With DFT (PBEsol), we obtain for Pd3 Sr1 Zn2 (P6/mmm) (remark: doubtful: the cell and its end members may not have kept one structure) a mixing enthalpy with respect to P6/mmm SrZn5 and P6/mmm SrPd5 of -345.3 meV per atom. Calculations on Pd4 Sr1 Zn1 (Cmmm) with r2SCAN+SOC (remark: doubtful: the cell and its end members may not have kept one structure) yield a mixing enthalpy with respect to P6/mmm SrZn5 and P6/mmm SrPd5 of -215.3 meV per atom.